Ca2Rh4PtB4 in No. 69 was studied in r2SCAN meta-GGA, where its average Bader charge of Ca equals 1.43 e, its average Bader charge of Rh equals -0.45 e, its average Bader charge of Pt equals -0.90 e and its average Bader charge of B equals -0.04 e.

WMo2Se4S2 in P3m1 was studied in r2SCAN meta-GGA, where its r2SCAN band gap before spin-orbit correction equals 0.84 eV.

Li5Cu(PO4)2 in Pm was studied in r2SCAN meta-GGA, where its average QTAIM atomic volume of Li equals 3.0 Å³, its average QTAIM atomic volume of Cu equals 13.3 Å³, its average QTAIM atomic volume of P equals 2.8 Å³ and its average QTAIM atomic volume of O equals 15.4 Å³.

Within r2SCAN meta-GGA, HfZrCN in No. 160 is found to have a shear modulus of 189 GPa, an E of 455 GPa, a lateral contraction ratio ν of 0.20, a volumetric mass density of 9.97 g/cm3, a bulk modulus (K) of 255 GPa and a universal anisotropy index (5G_V/GR + KV/KR − 6) of 0.03.

HfRh6SiP3 in P-6 was studied in r2SCAN meta-GGA, where its average QTAIM atomic volume of Hf equals 13.2 Å³, its average QTAIM atomic volume of Rh equals 15.3 Å³, its average QTAIM atomic volume of Si equals 10.0 Å³ and its average QTAIM atomic volume of P equals 13.4 Å³.

Co2FeGa in Fm-3m was studied in r2SCAN meta-GGA, where its position of the reflectivity dip equals 460 nm and its minimum reflectance of the dip equals 53 %.

Within r2SCAN meta-GGA, BaBePuN3 in No. 11 is found to have a density of states at the Fermi energy of 0.15 per eV per atom.

Within r²SCAN+rVV10, C10H10F2O4S2 in No. 2 is found to have a convex hull distance ΔE_hull of 285 meV per atom, a cohesive energy (E_coh) of 4.71 eV atom⁻¹ and a volumetric mass density of 1.79 g/cm3.

CaCoNpO6 in No. 163 was studied in r²SCAN+U, where its me* (∥ ab) equals 34 mₑ.

Mg5VI12 in No. 12 was studied in r²SCAN+U+rVV10, where its total magnetic moment per atom equals 0.00 μB/atom.

whewellite (CaC2O4·H2O) was studied in r²SCAN + SOC, where its energy separation of the spin-split valence bands equals 0.00 meV, its α (VB spin splitting) equals 0.00 eV Å, its CB spin splitting equals 0.00 meV and its coefficient α of the linear-in-k spin splitting in the conduction band equals 0.00 eV Å.

Within r2SCAN meta-GGA, cubic antiperovskite MgNi3C is found to have an average QTAIM atomic volume of Mg of 5.3 Å³, an average QTAIM atomic volume of Ni of 13.5 Å³ and an average QTAIM atomic volume of C of 8.4 Å³.

Within r2SCAN meta-GGA, Nb3Bi in Pm-3n is found to have a density of states at the Fermi energy of 0.31 per eV per atom.

HfZrAu in I4mm was studied in r2SCAN meta-GGA, where its ⟨ε2^inter⟩ (800–2500 nm) equals 36.

Y3Au7Al4 in No. 12 was studied in r2SCAN meta-GGA, where its heat of formation equals -0.74 eV atom⁻¹.

Mg4Ir2AlSi in No. 187 was studied in r2SCAN meta-GGA, where its average Bader charge of Mg equals 1.55 e, its average Bader charge of Ir equals -4.02 e, its average Bader charge of Al equals 1.68 e and its average Bader charge of Si equals 0.18 e.

Ba3Ca2Au4 in No. 12 was studied in r2SCAN meta-GGA, where its interband imaginary permittivity ε″ at 0.5 eV equals 65, its interband imaginary permittivity ε″ at 0.75 eV equals 51, its interband imaginary permittivity ε″ at 1 eV equals 34, its interband imaginary permittivity ε″ at 1.25 eV equals 23, its interband imaginary permittivity ε″ at 1.5 eV equals 15 and its interband imaginary permittivity ε″ at 2 eV equals 6.3.

Within r2SCAN meta-GGA, Sr2MgCu3Ga4 in No. 115 is found to have a Sr 4d contribution to N(EF) in states per eV per Sr atom of 0.57, a Cu 3d contribution to N(EF) in states per eV per Cu atom of 0.12, a Ga 4s contribution to N(EF) in states per eV per Ga atom of 0.044 and a Ga 4p contribution to N(EF) in states per eV per Ga atom of 0.74.

Within r²SCAN+rVV10 shifted to the HSE06 gap, Cd5Ga2Se8 in No. 119 is found to have a n(E ⊥ c) at 589 nm of 2.79 and a refractive index along the c axis at 589 nm of 2.85.

Hf3ZrGa2 in No. 42 was studied in r2SCAN meta-GGA, where its shear modulus equals 69.6 GPa, its E equals 175 GPa, its lateral contraction ratio ν equals 0.26, its volumetric mass density equals 10.7 g/cm3, its bulk modulus (K) equals 122 GPa and its universal anisotropy index (5G_V/GR + KV/KR − 6) equals 0.33.

Y5Rh2Au in I4/mcm was studied in r2SCAN meta-GGA, where its D(EF) with spin-orbit interaction equals 0.61 per eV per atom.

Within r2SCAN meta-GGA, CaBi2O3(TeO3) in No. 146 is found to have a single-crystal elastic constant C15 of 14.0 GPa.

Within r²SCAN+rVV10, BaLaRh2Sb2 in P-3m1 is found to have a density of states at the Fermi energy of 0.76 per eV per atom.

NbPd2Te3 in No. 11 was studied in HSE06 hybrid DFT, where its calculated E_gap with SO coupling equals 0.00 eV.